HSE06+D3 run on Bi2ZnMgBa in P3m1 finished: cell volume per atom = 30.6 Å^3/atom
HSE06 run on Nb2Ca4O9 in P3 finished: calculated Eg = 4.99 eV
r2SCAN run on Al2CuRu in Fm-3m finished: formation energy = -0.48 eV atom⁻¹
PBE run on LiBaH3 in Pm-3m finished: formation energy = -0.53 eV atom⁻¹
r²SCAN+rVV10 run on InZn2NaSe4 in R-3m finished: cell volume per atom = 23.2 Å^3/atom
r²SCAN linear response run on PtCoK2F6 in P4/m finished: spin-wave bandwidth (linear response) = 243 meV, θCW (linear response) = -430 K, linear-response magnon speed = 41.4 km/s
r2SCAN run on TiHf3 in R3m finished: compression modulus = 108 GPa
DD-RSH-CAM with spin-orbit coupling run on Mg5Pb2Se7 in R-3m finished: calculated Eg = 1.53 eV